Formula  System  Functional  Remark  Reaction energy with each species adsorbed separately [eV]
reaction Me-amd* → CH3NC(CH3)NCH2* + H* on Ru(10-11)  Me-amd: N,N'-dimethylacetamidinate  r2SCAN+rVV10//rev-vdW-DF2  not checked against measurements  -0.37
reaction Ti(N(CH3)2)2* → Ti(CH3NCH2)(N(CH3)2)* + H* on Al-terminated Al3Ti(110)  -  rev-vdW-DF2  this method puts whole depositions too far uphill; the program warned about an electronic state  0.18